| compound | space group | system | theory | remark | result |
|---|---|---|---|---|---|
| missing oxygen atom in a low-density amorphous InGaZnO₄ network of 5.53 g/cm³ | - | average over samples | r2SCAN + transition-state theory | a learned potential made the glass; not checked against measurements | Arrhenius activation energy of the defect diffusivity (q = +2, 100–400 °C) 1.38 eV |
| a-Ga-Zn-O (Ga:Zn = 5:1) containing an H_i defect | - | sample #1, 174 atoms | HISS + transition-state theory with r2SCAN prefactors | a learned potential made the glass; the activation energy is too high, to judge by measurements | lg(D / cm² s⁻¹) at 100 °C for q = +1 -22.0; lg(D / cm² s⁻¹) at 200 °C for q = +1 -17.6; lg(D / cm² s⁻¹) at 300 °C for q = +1 -14.7; lg(D / cm² s⁻¹) at 400 °C for q = +1 -12.7 |
| reaction Rh(acac)(cod)* → Rh(cyclo[CH2CH2CHCHCH2CHCHCH])(acac)* + H* on Rh(111) precovered with 1.3 acac per nm² | - | 1.57 nm² cell, acac: acetylacetonate, cod: 1,5-cyclooctadiene | harmonic transition-state theory on r2SCAN+rVV10//rev-vdW-DF2 | the same calculation in rev-vdW-DF2 missed its lab check on clean surfaces' barriers; the slab's lower magnetic state isn't used; may be too fast, as any rise to the separated fragments isn't counted | log10 of the rate constant of the forward reaction in s⁻¹ at 200 °C 6.4; log10 of the rate constant of the forward reaction in s⁻¹ at 300 °C 7.5; log10 of the rate constant of the forward reaction in s⁻¹ at 400 °C 8.3 |
| bulk crystalline BaF₂ | Fm-3m | etch reaction BaF2(s) + CH4(g) → BaF(CH3)(g) + HF(g) | HSE06-D3(BJ)//r2SCAN+rVV10 | only r2SCAN+rVV10 has a lab check's verdict | energy change of the overall reaction per etched atom 6.81 eV |
| amorphous Si₃N₄ with 4.3 NH₂ and 4.3 NH per 100 Å² of surface | - | reaction [C5H7O2]* + Hf(NO3)4 → NO3* + [C5H7O2]Hf(NO3)3 at a full inhibitor layer of acetylacetone (enol) (bound by Hacac + NH2* → C5H7O2* + NH3; 3.4 per nm²), less one molecule per cell,, 1.16 nm² supercell | optB88-vdW//r2SCAN+rVV10 | not checked against measurements; from a constrained structure, not a true saddle; its edge-sharing tetrahedra may be unusually reactive; one patch of a glass that a learned potential made; the slab has a lower form | ETS relative to the separated reactants 0.92 eV; transition-state energy relative to the adsorbed state 2.75 eV |
| monoclinic HfO2 | P21/c | F on O's site next to N on O's site, charge +1, spin 1/2, on the O site with 3 Hf at a mean 2.08 Å and the O site with 3 Hf at a mean 2.08 Å, about C1 symmetry, nucleus: Hf with 5 O at 2.06 to 2.19 Å, 1 N at 2.10 Å and 1 F at 2.17 Å, 2.1 Å from the atom with the most spin | DD-PBE0 on HSE06 geometries | this charge is never the stable one; the isotropic part lacks core polarization | Hf-177 isotropic HFCC -23.3 MHz; ¹⁷⁷Hf anisotropic hyperfine parameter b (A∥ = a + 2b) 2.71 MHz |
| surface reaction CHCH₂CHC_ads → CCH₂CHC_ads + H_ads on single-crystal Ru(0001) | - | - | optB88-vdW//rev-vdW-DF2 | not checked against measurements | energy of reaction with all species adsorbed separately -0.41 eV |
| Cl/Si(100), coverage 13.5 Cl nm⁻², adsorbed on the clean p(2×2) buckled-dimer reconstruction | - | 1.18 nm² surface cell | r2SCAN+rVV10 | a rebuilt layer, which a real surface needn't reach; from a provisional projection | mean ICOHP per Cl-Si bond, added Cl with 1 Si neighbors -7.16 eV; average Cl–Si ICOBI of added Cl atoms coordinated to 1 Si 0.89 |
| MgPd₅P (magnesium palladium phosphide) | P4/mmm | DFT-r2SCAN optimised crystal structure | r2SCAN + Boltzmann transport with a constant mean free path | this method missed its lab check; the mean Hall coefficient's sign depends on the scattering that is assumed | normal Hall coefficient at 295 K (low field along a, negative for n-type conduction) 5.68 ×10⁻¹⁰ m³/C; ordinary weak-field Hall coefficient at 295 K with the field along the c axis (negative for electron-like carriers) 0.191 ×10⁻¹⁰ m³/C; direction-averaged ordinary low-field Hall coefficient RH at 295 K (negative for electrons) 3.85 ×10⁻¹⁰ m³/C |
| amorphous Cu₅₀Zr₅₀ with one added Cu atom | - | initially placed in the largest voids and relaxed, averaged over sites | PBEsol on r2SCAN geometries | not checked against measurements; a learned potential made the glass; other atoms move most in some hops | dissolution energy at the saddle point of the lowest-barrier hop, relative to bulk Cu 0.79 eV |
| a-Al₂O₃ (7.2 OH/nm²) | - | reaction O-H* + MoO2Br2 → O-MoO2Br* + HBr, 1.11 nm² supercell | HSE06-D3(BJ)//r2SCAN+rVV10 | r2SCAN+rVV10 missed its lab check on barriers; includes a surface proton's move; one patch of a glass that a learned potential made; other bonds change too; the slab has a lower form | transition-state energy relative to the adsorbed state 0.77 eV |
| 4H-silicon carbide | - | interstitial O adjacent to interstitial O, 4H polytype, charge +1, spin 1/2, about Cs symmetry, nucleus: C with 4 Si at 1.87 to 1.90 Å, 2.93 Å from the atom with the most spin, mean of 2 alike | HSE | this charge is never the stable one | smallest-magnitude principal component of the carbon-13 HFC tensor 10.6 MHz; ¹³C hyperfine principal value A2 (intermediate in magnitude) 10.9 MHz; ¹³C hyperfine tensor eigenvalue with the largest absolute value 18.7 MHz; core-polarization correction to the ¹³C Fermi-contact hyperfine coupling -2.31 MHz |